a single Mo adatom on Cu(100) with a quarter monolayer of C by RPBE (remark: not checked against measurements; the adatom is metastable, as it's lower once it enters or rearranges the surface; it may sink or react before it hops; the added element's arrangement is assumed) -> hopping diffusion barrier E_hop along the lowest-barrier direction 1.734 eV
single Au atom adsorbed on clean TiN(100) by r2SCAN+rVV10 (remark: this method missed its lab check on barriers; the program warned about an electronic state) -> hopping diffusion barrier E_hop along the lowest-barrier direction 0.046 eV
single Mo self-adatom on Mo(110) under 1.5% biaxial compression by RPBE (remark: not checked against measurements) -> hopping diffusion barrier E_hop along the lowest-barrier direction 0.558 eV
isolated Ag adatom on single-layer MoS2 by r2SCAN+rVV10 (remark: this method missed its lab check on barriers) -> hopping diffusion barrier E_hop along the lowest-barrier direction 0.071 eV
single Cu atom adsorbed on clean ZrN(100) by r2SCAN+rVV10 (remark: this method missed its lab check on barriers; the program warned about an electronic state) -> hopping diffusion barrier E_hop along the lowest-barrier direction 0.032 eV
a single Au adatom on bare NiSi(010), in the setting Pnma, whose b is the shortest axis by r2SCAN+rVV10 (remark: this method missed its lab check on barriers; the thin slab distorts; the surface is metastable, as it has a lower form) -> hopping diffusion barrier E_hop along the lowest-barrier direction 0.160 eV
lone N ad-atom on Ru(0001) by RPBE (remark: the same calculation in r2SCAN+rVV10 missed its lab check on barriers) -> hopping diffusion barrier E_hop along the lowest-barrier direction 0.850 eV
lone Ce ad-atom on Ag(111) by RPBE (remark: the same calculation in r2SCAN+rVV10 missed its lab check on barriers) -> hopping diffusion barrier E_hop along the lowest-barrier direction 0.010 eV
isolated Co atom on Cl–Si(111) with one Cl bonded to every outermost Si atom by HSE06//r2SCAN+rVV10 (remark: the same calculation in r2SCAN+rVV10 missed its lab check on barriers; the adatom is metastable, as it's lower once it enters or rearranges the surface; it may sink or react before it hops; it lies within the top layers, so is no ordinary adatom) -> hopping diffusion barrier E_hop along the lowest-barrier direction 0.337 eV
single Mo adatom on the Co(0001) surface whose outermost layer is one-quarter In by RPBE (remark: not checked against measurements; the adatom is metastable, as it's lower once it enters or rearranges the surface; the added element's arrangement is assumed) -> hopping diffusion barrier E_hop along the lowest-barrier direction 0.924 eV, exchange diffusion barrier with a surface atom 1.204 eV
single Cu atom adsorbed on clean RuAl(110) by r2SCAN+rVV10 (remark: this method missed its lab check on barriers; the program warned about an electronic state; the slab's magnetism may be an artefact) -> hopping diffusion barrier E_hop along the lowest-barrier direction 0.373 eV
single Mo adatom on Ti(0001) with both in-plane lattice constants reduced by 1.5% by GGA-PBEsol (remark: not checked against measurements; a lower route may have been missed; the program warned about an electronic state; functionals disagree on its spin) -> hopping diffusion barrier E_hop along the lowest-barrier direction 0.231 eV
a single Pt adatom on Al(111) by RPBE (remark: the same calculation in r2SCAN+rVV10 missed its lab check on barriers) -> hopping diffusion barrier E_hop along the lowest-barrier direction 0.102 eV, exchange diffusion barrier with a surface atom 0.462 eV
single Pt adatom on Pt(110)-(1×2), with missing rows by r2SCAN+rVV10 (remark: this method missed its lab check on barriers; the program warned about an electronic state; the slab's magnetism may be an artefact) -> hopping diffusion barrier E_hop along the lowest-barrier direction 1.157 eV, second-lowest directional hopping barrier for surface diffusion 1.704 eV
a single Ir adatom on Ir(111) under 3% of biaxial tension by GGA-PBEsol (remark: not checked against measurements) -> hopping diffusion barrier E_hop along the lowest-barrier direction 0.763 eV
single Mo adatom on one layer of pseudomorphic Pt on W(110) by GGA-PBEsol (remark: not checked against measurements; functionals disagree on its spin; the added element's arrangement is assumed) -> hopping diffusion barrier E_hop along the lowest-barrier direction 1.038 eV, exchange diffusion barrier with a surface atom 0.601 eV